Simulation summary

DD-PBE0 on HSE06 geometries gives a nitrogen vacancy defect in aluminum nitride (AlN) (charge -2, spin 1/2, about Cs symmetry, nucleus: N with 4 Al at 1.86 to 1.95 Å, 3.51 Å from the atom with the most spin, mean of 2 alike) an isotropic hyperfine parameter A_iso of ¹⁴N of 27.0 MHz, an axial part b of the ¹⁴N hyperfine interaction (A∥ = a_iso + 2b) of 2.34 MHz, an e²Qq/h (¹⁴N) of -0.22 MHz and an integrated spin magnetization in the atom's Voronoi volume of 0.057 electrons.